## CdSiP2 in #122, +1.2% [110] uniaxial strain
DFT (r2SCAN) results
static dielectric constant: 12.2

## ScCuS2 in #113
r2SCAN+D3(BJ) results
remark: doubtful
static dielectric constant: 20.8

## CaMg2AsP in #156, superlattice with 1/1 periodicity
DFT (PBEsol) results
static dielectric constant: 15.3

## BeZn4SeTe4 in #44
DFT (PBEsol) results
static dielectric constant: 10.8

## Cd2Mg2S3Se in #25
DFT (r2SCAN) results
static dielectric constant: 7.7

## RbMgInBr6 in #149
r2SCAN+D3(BJ)-ATM results
static dielectric constant: 6.0

## BaSrCl4 in #123, superlattice with 1/1 periodicity
DFT (PBEsol) results
static dielectric constant: 7.8

## InGa2AlO6 in #148, +0.75% equibiaxial strain in (0001)
r2SCAN+D3(BJ)-ATM results
static dielectric constant: 13.5

## m-LaNbO4, +1.6% [001] uniaxial strain
DFT (r2SCAN) results
static dielectric constant: 19.2
experimental value: unstrained LaNbO4 (C2/c): static permittivity 19.3 (ceramic, at microwave frequency)

## ZnN6 in #5, -1.6% equibiaxial strain in (001)
DFT (r2SCAN) results
static dielectric constant: 5.2

## KAgTiF6 in #149, in the unit cell of KAgZrF6
DFT (r2SCAN) results
static dielectric constant: 8.0

## NaLaAuAs in #216
DFT (PBEsol) results
remark: doubtful
static dielectric constant: 67.6

## Ba2GaNbO6 in #225, +1.5% equibiaxial strain in (111)
DFT (PBEsol) results
static dielectric constant: 38.5

## TaRuP in F-43m
DFT (PBEsol) results
static dielectric constant: 29.6

## TiO2-B, +1% [010] uniaxial strain
DFT (r2SCAN) results
static dielectric constant: 31.9
experimental value: unstrained TiO2 (phase not stated): static permittivity 87 (ceramic, at about 10 MHz, commercial substrate)

## MgCdS2 in P1
DFT (PBEsol) results
static dielectric constant: 9.4

## Hf2TiGeC4 in #156
DFT (PBEsol) results
remark: doubtful
static dielectric constant: 20.9

## Zn4Si3GeN8 in P1, at 1.5 GPa
DFT (PBEsol) results
static dielectric constant: 9.8

## Y2Ge2O7 in #11
r2SCAN+D3(BJ)-ATM results
static dielectric constant: 10.0

## InPO4 in #141
DFT (PBEsol) results
static dielectric constant: 9.7

## Ba2AlGa3Se8 in #6
DFT (PBEsol) results
static dielectric constant: 9.8

## BaAl2SnO6 in #148
DFT (r2SCAN) results
static dielectric constant: 10.1

## SnCd4Se5 in #82, (001)-plane biaxial strain: +3%, cell clamped out of plane
DFT (r2SCAN) results
static dielectric constant: 12.6

## LiBSe2 in #122, 1.5 GPa
DFT (r2SCAN) results
static dielectric constant: 7.7